Simulation summary

crystal & space group & system & method & result & experiment \\
\hline
In$_3$SnO$_6$ & R$\bar{3}$ & - & DFT (r2SCAN) & plasma energy in r2SCAN 3.54 eV; resistivity at 300 K of a square wire 8 nm wide in r2SCAN 56.6 μΩ cm; phonon-limited resistivity at 77 K by Ziman's formula in r2SCAN 0.86 μΩ cm; Drude lifetime of the electrons at 300 K in r2SCAN 23.1 fs; rise of the phonon-limited resistivity with temperature at 300 K in r2SCAN 0.478 % per K; ratio of the highest to the lowest resistivity by direction 1.02 & - \\
Sr$_2$Pd$_3$Bi$_5$ & Cmc2$_1$ & - & DFT (r2SCAN) & plasma energy in r2SCAN 2.11 eV; resistivity at 300 K of a square wire 8 nm wide in r2SCAN 158.2 μΩ cm; phonon-limited resistivity at 77 K by Ziman's formula in r2SCAN 42.00 μΩ cm; Drude lifetime of the electrons at 300 K 6.15 fs; rise of the phonon-limited resistivity with temperature at 300 K in r2SCAN 0.338 % per K; ratio of the highest to the lowest resistivity by direction in r2SCAN 2.62 & - \\
RhPdSn & Pnma & - & DFT (r2SCAN) & plasma energy in r2SCAN 4.17 eV; resistivity at 300 K of a square wire 8 nm wide in r2SCAN 32.7 μΩ cm; phonon-limited resistivity at 77 K by Ziman's formula in r2SCAN 5.49 μΩ cm; Drude lifetime of the electrons at 300 K in r2SCAN 10.1 fs; rise of the phonon-limited resistivity with temperature at 300 K in r2SCAN 0.348 % per K; ratio of the highest to the lowest resistivity by direction 1.49 & - \\
Zr$_4$N$_5$ & C2/m & - & DFT (r2SCAN) & plasma energy in r2SCAN 2.76 eV; resistivity at 300 K of a square wire 8 nm wide in r2SCAN 70.6 μΩ cm; phonon-limited resistivity at 77 K by Ziman's formula in r2SCAN 7.21 μΩ cm; Drude lifetime of the electrons at 300 K 7.08 fs; rise of the phonon-limited resistivity with temperature at 300 K in r2SCAN 0.455 % per K; ratio of the highest to the lowest resistivity by direction in r2SCAN 4.78 & - \\
Zr$_5$AlSb$_3$ & P6$_3$/mcm & - & the bands' velocities (r2SCAN, with PBEsol's spin-orbit correction) & plasma energy in r2SCAN 2.15 eV & - \\
Ni$_3$PdSi$_4$ & P2$_1$/m & - & DFT (r2SCAN) & plasma energy in r2SCAN 5.05 eV; resistivity at 300 K of a square wire 8 nm wide in r2SCAN 19.3 μΩ cm; phonon-limited resistivity at 77 K by Ziman's formula in r2SCAN 1.86 μΩ cm; Drude lifetime of the electrons at 300 K in r2SCAN 13.6 fs; rise of the phonon-limited resistivity with temperature at 300 K in r2SCAN 0.380 % per K; ratio of the highest to the lowest resistivity by direction 1.33 & - \\
CuSe2 & Pnnm & - & DFT (r2SCAN) & plasma energy in r2SCAN 4.71 eV; resistivity at 300 K of a square wire 8 nm wide in r2SCAN 34.3 μΩ cm; phonon-limited resistivity at 77 K by Ziman's formula in r2SCAN 5.09 μΩ cm; Drude lifetime of the electrons at 300 K in r2SCAN 8.5 fs; rise of the phonon-limited resistivity with temperature at 300 K in r2SCAN 0.349 % per K; ratio of the highest to the lowest resistivity by direction in r2SCAN 1.34 & CuSe2 (phase not stated): plasma energy 5.4 eV (approximate, free-carrier part with interband transitions removed, reflectivity Drude-oscillator fit) \\
Sc$_4$SbTe$_4$ & C2/m & - & the bands' velocities (r2SCAN, with PBEsol's spin-orbit correction) & plasma energy in r2SCAN 2.68 eV & - \\
Er3CSe2 & Immm & - & DFT (r2SCAN) & plasma energy in r2SCAN 3.97 eV; resistivity at 300 K of a square wire 8 nm wide in r2SCAN 79.0 μΩ cm; phonon-limited resistivity at 77 K by Ziman's formula in r2SCAN 16.72 μΩ cm; Drude lifetime of the electrons at 300 K 4.11 fs; rise of the phonon-limited resistivity with temperature at 300 K in r2SCAN 0.348 % per K; ratio of the highest to the lowest resistivity by direction in r2SCAN 1.78 & - \\
Dy$_3$SnC & Pm$\bar{3}$m & - & DFT (r2SCAN) & plasma energy in r2SCAN 3.28 eV; resistivity at 300 K of a square wire 8 nm wide in r2SCAN 67.6 μΩ cm; phonon-limited resistivity at 77 K by Ziman's formula 6.16 μΩ cm; Drude lifetime of the electrons at 300 K in r2SCAN 13.4 fs; rise of the phonon-limited resistivity with temperature at 300 K in r2SCAN 0.370 % per K; ratio of the highest to the lowest resistivity by direction in r2SCAN 1.00 & - \\
Zr$_2$TaC$_3$ & I4/mmm & - & DFT (r2SCAN) & plasma energy in r2SCAN 5.47 eV; resistivity at 300 K of a square wire 8 nm wide in r2SCAN 22.5 μΩ cm; phonon-limited resistivity at 77 K by Ziman's formula in r2SCAN 2.36 μΩ cm; Drude lifetime of the electrons at 300 K in r2SCAN 8.6 fs; rise of the phonon-limited resistivity with temperature at 300 K in r2SCAN 0.437 % per K; ratio of the highest to the lowest resistivity by direction in r2SCAN 1.35 & - \\
Sc$_5$GeTe$_4$ & R$\bar{3}$m & spin-orbit: if heavy & the bands' velocities (r2SCAN, with PBEsol's spin-orbit correction) & plasma energy in r2SCAN 2.70 eV & - \\